When InAsS3 (Cmc21) is calculated with r²SCAN+D3(BJ), the frequency of the lowest Γ-point optical mode (negative values denote imaginary frequencies) is 11.98 cm^-1.
When Cd4ZnS4Se (R3m) is calculated with PET-OMat-S (machine-learned potential), the G_Hill is 19.09 GPa, the E_VRH is 51.19 GPa, the elastic constant C11 is 84.00 GPa, the elastic constant C12 is 40.16 GPa, the elastic constant C13 is 35.37 GPa and the elastic constant C33 is 91.73 GPa.